Calculated properties

* AgCu2PS4(010) on a GdTaO4(11-1) substrate: r²SCAN+rVV10 work of separation (WoS) 0.57 J/m^2, shortest interatomic distance across the interface 2.10 Å, potential step due to the interface dipole 0.40 eV
* Pnma Ca2GeO4(010) on Pcca BiGaO3(001): r²SCAN+rVV10 with HSE06 band edges E_v(Ca2GeO4) - E_v(BiGaO3) -1.14 eV, E_c(Ca2GeO4) - E_c(BiGaO3) 1.37 eV
* tetragonal ZrO2(100) with a TaN(10-11) (P-62m) overlayer: r²SCAN+rVV10 with HSE06 band edges (remark: this method failed a lab check: a barrier's change between two metals on one substrate) n-type SBH 1.34 eV, p-type SBH 4.35 eV
* Pt_Co at the A-type CoSi2(111)/Si(111) interface, 0.65×10¹⁴ per cm²: r²SCAN (remark: another sort of site lies lower; the contact is strongly strained; an idealized interface; this method failed its lab check) segregation energy from bulk CoSi2 0.46 eV